Calculations on In2SbTe5 in Cm with r2SCAN+rVV10 yield a total magnetic moment per atom of 0.00 μB per atom.